First-principles data

Q: What does HSE06 hybrid DFT give for PtZn7Cd [Fmm2]?
A: The E_form is -0.14 eV atom⁻¹.

Task: estimate the HSE06 hybrid DFT result for ordered YAs0.5Sb0.5 [P-6m2] (remark: doubtful: it includes the strain energy of another functional's geometry).
Answer: E_form -1.53 eV atom⁻¹

Task: estimate the GGA-PBEsol result for TaNbP2 [Pc].
Answer: E_form -1.06 eV atom⁻¹

Q: What does BLYP give for ordered FeIn0.2Al0.8 [P4/mmm] (remark: doubtful: it includes the strain energy of another functional's geometry)?
A: The E_form is -0.14 eV atom⁻¹.

Q: What does HSE06 hybrid DFT give for Pt8AgAu [P2/m] (remark: doubtful: it includes the strain energy of another functional's geometry)?
A: The E_form is 0.00 eV atom⁻¹.

Q: What does r2SCAN meta-GGA give for InGeSb [R3m]?
A: The E_form is 0.13 eV atom⁻¹.

Task: estimate the vdW-DF-C09 result for D023 MnPd3 [I4/mmm] (remark: not the ground state; doubtful: it includes the strain energy of another functional's geometry).
Answer: E_form -0.16 eV atom⁻¹

Q: What does GGA-PBEsol give for Ru2CoPt4Cu [P4/mmm]?
A: The E_form is 0.08 eV atom⁻¹.